First-principles data

compound	symmetry	system	theory	exfoliation energy in HSE06+MBD [meV/Å²]
Si2Te	P-1	scheme: MBD, parts: layers	HSE06+MBD (on r2SCAN+U+rVV10's structures)	20.5